When WMnC$_{2}$ [P6$_{3}$/mmc] is calculated with HSE06 (remark: doubtful: it includes the strain energy of another functional's geometry), the formation energy per atom is 0.5 eV atom⁻¹. We ran PET-MAD-S 1.6 (machine-learned potential) on nevskite (bismuth monoselenide) [P-3m1] (remark: doubtful: it includes the strain energy of another functional's geometry) and found that its formation energy per atom is -0.4 eV atom⁻¹. In experiments on BiSe (P-3m1), the formation enthalpy is -46.1 kJ/mol (298.15 K). We ran r2SCAN on ScCr2Ge2 [I4/mmm] and found that its formation energy per atom is -0.4 eV atom⁻¹. We ran vdW-DF-C09 on PtTi$_{3}$S$_{8}$ [R-3m] (remark: doubtful: it includes the strain energy of another functional's geometry) and found that its formation energy per atom is -1.4 eV atom⁻¹. When PtZnLa$_{2}$O$_{6}$ [C2/m] is calculated with HSE06 (remark: doubtful: it includes the strain energy of another functional's geometry), the formation energy per atom is -2.3 eV atom⁻¹. When Cu$_{3}$Pd$_{5}$ [P4/mmm] is calculated with PBEsol, the formation energy per atom is -0.1 eV atom⁻¹. When Sr2Ca2SbBiO [I4mm] is calculated with r2SCAN, the formation energy per atom is -1.8 eV atom⁻¹. When Ag$_{5}$F$_{4}$I [I4/m] is calculated with PBEsol, the formation energy per atom is -0.8 eV atom⁻¹. We ran PBEsol on Nb$_{4}$Ca$_{2}$Ba$_{3}$O$_{15}$ [P3m1] and found that its formation energy per atom is -3.0 eV atom⁻¹. We ran HSE06 on Cr3GaC2 [P63/mmc] (remark: doubtful: it includes the strain energy of another functional's geometry) and found that its formation energy per atom is 0.2 eV atom⁻¹. We ran HSE06 on CsPbSiO3F [P-6m2] and found that its formation energy per atom is -2.1 eV atom⁻¹. When FeRuTi$_{2}$O$_{6}$ [Cm] is calculated with BLYP (remark: doubtful: it includes the strain energy of another functional's geometry), the formation energy per atom is -2.2 eV atom⁻¹. We ran r2SCAN on Bi$_{3}$Ba$_{6}$O$_{2}$ [I4/mmm] and found that its formation energy per atom is -1.7 eV atom⁻¹. We ran PET-OMat-S (machine-learned potential) on CoPd3Au2Sn8 [Pm] and found that its formation energy per atom is -0.3 eV atom⁻¹. We ran r2SCAN on Al$_{7}$NiRh$_{2}$Ir$_{4}$ [C2/m] and found that its formation energy per atom is -1.0 eV atom⁻¹. We ran vdW-DF2 on Cd$_{2}$SnPb$_{2}$Te$_{5}$ [R3m] (remark: doubtful: it includes the strain energy of another functional's geometry) and found that its formation energy per atom is -0.2 eV atom⁻¹.